DFT-PBEsol gives the (110) Ti₄MnCo₅ surface (space group P4/mmm) (4.2 Å thick film) a work function of 4.24 eV. PET-MAD-S 1.6 (machine-learned potential) predicts that the (100) AgCd₂AlSe₄ surface (space group I4̄2m) (9.0 Å thick film) has a surface energy of 0.59 J m-2.